Simulation summary

ScAl2Si2 (P-3m1), (0001) slab, slab thickness = 6.2 Å by LDA -> work function 4.40 eV
SrAu2ZnSn (I-4m2), (100) slab, slab thickness = 8.8 Å by LDA -> work function 3.70 eV
Zr6FeCo5 (Cmmm), (010) slab, slab thickness = 20.0 Å by HISS -> work function 3.95 eV
Ti3MoRh (Cmcm), (001) slab, slab thickness = 4.4 Å by r²SCAN+SOC -> work function 4.29 eV
potassium hexabromoiridate(IV) (K2IrBr6) (Fm-3m), (111) slab, slab thickness = 17.6 Å by r²SCAN+SOC -> work function 5.92 eV
La3IrPd2Sn3 (P-62m), (10-10) slab, slab thickness = 6.5 Å by PBEsol -> work function 2.69 eV
Mn2Co (I41/amd), (001) surface, 5.2 Å film by r2SCAN (remark: not the ground state; doubtful) -> work function 3.75 eV
RhCu3 (I4/mmm), (100) slab, slab thickness = 7.3 Å by vdW-DF3-opt1 -> work function 5.05 eV
Sr6Pt2Pd (P-31m), (11-20) slab, slab thickness = 11.0 Å by r2SCAN -> work function 2.52 eV
BaFe2Se4 (I4/m), (100) slab, slab thickness = 3.8 Å by MVS (remark: doubtful) -> work function 5.40 eV
SrPtIn (Pnma), (010) slab, slab thickness = 6.8 Å by TM -> work function 3.14 eV
Ir2Rh (P-3m1), (0001) slab, slab thickness = 13.2 Å by HSE06 -> work function 5.53 eV
Y3Zn2Al3 (Cmcm), (010) slab, slab thickness = 10.5 Å by PBEsol -> work function 3.34 eV
TaNbSi, (110) film, about 9 Å thick ({112} on the underlying tetragonal axes) by mBEEF -> work function 3.97 eV
Ba4InO (I41/a), (001) slab, slab thickness = 18.0 Å by r2SCAN -> work function 2.03 eV
AgCrTe2 (R-3m), (11-20) surface, 5.9 Å film by r²SCAN+rVV10 -> work function 5.05 eV
Sc2Hf2Zr (R-3m), (0001) surface, 13.0 Å film by HSE06 -> work function 4.38 eV
filled Re3B-type V3PN, (110) slab, slab thickness = 5.9 Å by r2SCAN -> work function 3.90 eV
Pd8InAl2 (C2/m), (100) slab, slab thickness = 19.3 Å by r²SCAN+D3(BJ) -> work function 4.50 eV
CrRh2Co (I4/mmm), (100) slab, slab thickness = 7.4 Å by r2SCAN -> work function 4.60 eV
LiInF3, (001)-oriented film, thickness t ≈ 13 Å (ordered-cell indices), Ga substitution at the outermost In sites by HISS+SOC (remark: doubtful: this k-mesh is coarse for a metal) -> work function 5.58 eV
NaSr3Sb2H (Immm), (100) slab, slab thickness = 11.8 Å by r²SCAN+D3(BJ)+SOC -> work function 3.25 eV
full-Heusler ScPd2Sn, (110) slab, slab thickness = 11.5 Å by LDA -> work function 4.23 eV
Cu3Au-type MnNi3, (311) slab, slab thickness = 5.3 Å by HISS (remark: doubtful) -> work function 4.00 eV